{"formula": "rhombohedral ordered AlP0.5As0.5", "sg": "#160", "xc": "PBE", "theoretical energy gap [eV]": 1.4}
{"formula": "chalcopyrite ZnGeP2", "sg": "I-42d", "xc": "GLLB-SC", "theoretical energy gap [eV]": 1.9, "measured": "band gap 2.2 eV (chalcopyrite, 0 K, direct)"}